Calculated properties

HSE run on CaPb2Te3 (#15) finished: volume per atom = 34.1 A^3/atom
vdW-DF-C09 run on AgCu2Al3 (#164) finished: theoretical energy band gap = 0.00 eV
r2SCAN-L run on Hf4TiSe5Te5 (P3m1), +1.5% uniaxial strain along [1-100] finished: density of electronic states g(E) within roughly 0.4 eV on either side of the Fermi level = 0.289 states/eV per atom
EAM (force field) run on PtAl5 (#164) (remark: doubtful: it relaxed to a cell whose proportions differ from the given one's by over 8%; without LO-TO splitting) finished: top zone-centre optical mode = 303 cm^-1